Computed values

| Formula | Space group | Case | Theory | Remark | Result |
|---|---|---|---|---|---|
| zincblende GaAs | F-43m, #216 | Be_Ga–Ga_As center, charge state +1 | r²SCAN | such values missed their lab check; the ground state's spin is unsure; one k-point can split like atoms by about 0.3 eV | As 3d binding energy shift relative to defect-free bulk in the initial-state approximation (single atom 2.6 Å from the defect centre) 0.14 eV; initial-state As 3d BE shift vs. the perfect crystal (avg. of 2 atoms, 2.9 Å from defect center) 0.08 eV; initial-state As 3d BE shift vs. the perfect crystal (avg. of 2 atoms, 4.1 Å from defect center) 0.17 eV; initial-state As 3d BE shift vs. the perfect crystal (avg. of 2 atoms, 4.5 Å from defect center) 0.42 eV; initial-state As 3d BE shift vs. the perfect crystal (avg. of 2 atoms, 5.2 Å from defect center) 0.25 eV; As 3d binding energy shift relative to defect-free bulk in the initial-state approximation (single atom 5.5 Å from the defect centre) 0.42 eV |
| Ar segregated to the coincidence interface between Mo(110) and body-centered cubic Ta(110) | - | one solute atom per 0.63 nm², with Ta strained 1.1% and 1.1% to fit a 9:8 surface-cell match at 19.5° rotation | GGA-PBEsol | the same calculation in r2SCAN missed its lab check; an idealized interface, with no sites tried inside the Ta; an atom of the conductor has entered the other material | solute-induced change in the work of separation per solute atom in the Rice-Wang model, solute on the Ta side after fracture (negative = embrittling) -7.94 eV |
| amorphous In-Ga-Zn oxide (In:Ga:Zn = 1:1:2) | - | Zn atom (bonded to 4 O; 3.60 Å from the defect) at interstitial H (charge +1; as a hydroxyl; nearest metals Zn at 2.4 Å, Zn at 2.6 Å, Ga at 2.6 Å, In at 2.8 Å and Ga at 2.8 Å) | HSE06 on r2SCAN geometries | such values missed their lab check; a learned potential made the glass | ⁶⁷Zn quadrupole coupling C_Q (eQV_zz/h) 23.4 MHz |
| aqueous equilibrium [Cu(C2H3O2)2]⁻ + C2H3O2⁻ ⇌ [Cu(C2H3O2)3]²⁻ | - | ligand, in any protonation state: acetate | LC-ωPBE-D3(BJ)/SMD//B3LYP-D4 with no outer waters | the same calculation in ωB97M-V/SMD missed its lab check; the method's mean absolute error on like measurements is 10.4 log units | base-10 logarithm of the binding constant K at 25 °C -5.5 |
| the reaction CH3CH(CH3)OH* → CH3C(CH3)OH* + H* on Ir(111) precovered with 2.9 PF3 per nm² | - | 1.03 nm² cell | r2SCAN+rVV10//rev-vdW-DF2 | the same calculation in rev-vdW-DF2 missed its lab check on clean surfaces' barriers; any barrier to entering the layer is left out | transition-state energy relative to the gas-phase reactant -0.31 eV |
| m-ZrO2 | - | La_Zr–V_O center, charge -1, on the O site with 3 Zr at 2.05 to 2.16 Å, atom: Zr with 6 O at 2.10 to 2.36 Å, 2.0 Å from the defect | r²SCAN | the vacancy's electrons may be shared out unevenly | ground-state q_Bader(Zr) 2.10 e; Zr Bader charge variation ΔQ with respect to the perfect lattice -0.56 e |
| a Ga dangling bond (backed by three N) near the interface of Al2O3 on Al0.25Ga0.75N(0001) | - | 0.9 Å into the Al0.25Ga0.75N from interface 1, the Ga face, (0001), of Al0.25Ga0.75N against Al2O3, total charge 0, reaction: among the atoms of Ga-F + H2O, a step that breaks Ga-F, O-Al, Al-F and O-H and forms O-H, Al-O and Al-F | RPBE + transition-state theory with a kT/h prefactor | one path at one site in one model; a more direct path may be much lower; not checked against measurements | zero-point-corrected log10 of the reverse reaction rate in s⁻¹ at 125 °C -0.1; zero-point-corrected log10 of the reverse reaction rate in s⁻¹ at 400 °C 5.5 |
| w-AlN | - | Be_Al–V_N center, charge +1, spin 1/2, about Cs symmetry, nucleus: Al with 3 N at 1.82 to 1.83 Å, 3.45 Å from the atom with the most spin | DD-PBE0 on HSE06 geometries | the isotropic part lacks core polarization | ²⁷Al isotropic hyperfine coupling constant 7.71 MHz; ²⁷Al anisotropic hyperfine constant b (A∥ = a + 2b) 7.57 MHz |
| oxidative addition reaction Ni(CO)3 + H2S → NiH(SH)(CO)3 in the gas phase | - | - | ωB97X-D3(BJ) | a species has a lower, rearranged form | molar reaction entropy ΔrS at T = 298 K and p = 1 bar -137.0 J/(mol K); zero-point energy correction to the reaction enthalpy 5.8 kJ/mol |
| F overlayer of adatoms on Al-terminated Ni2Al3(10-11) | - | supercell area of 1.21 nm² | rev-vdW-DF2 | not checked against measurements; the surface itself rearranges | adlayer formation energy per adsorbate at 6.6/nm², with gas-phase F2 as the reference state -4.63 eV; adlayer formation energy per adsorbate at 8.3/nm², with gas-phase F2 as the reference state -4.63 eV; adlayer formation energy per adsorbate at 10.8/nm², with gas-phase F2 as the reference state -4.59 eV; adlayer formation energy per adsorbate at 12.4/nm², with gas-phase F2 as the reference state -4.56 eV; adlayer formation energy per adsorbate at 17.4/nm², with gas-phase F2 as the reference state -4.46 eV |
| amorphous In-Ga-Zn oxide (In:Ga:Zn = 3:1:1) | - | mean spectrum of 8 random O atoms, defect-free, quenched sample 5, 1 eV broadening, energy scale calibrated to ZnO's measured peak | LAK with a full core hole on r2SCAN geometries | not checked against measurements; a learned potential made the glass | σ_peak (O K-edge absorption, 1st of 2 peaks) 0.96 Mb; O K-edge XAS peak cross-section (peak 2 of 2) 0.74 Mb |
| bare (110) surface of rutile TiO2 | - | recoil ejection of O from the surface, oxygen at a depth of 1.11 Å from the slab's highest atom, attached through 3 O–Ti bonds, recoiling perpendicularly outward, 0 K, 1.15 nm² cell | r²SCAN | not checked against measurements | unrelaxed binding energy of O (cost of removal as a neutral atom, all atoms fixed) 8.98 eV |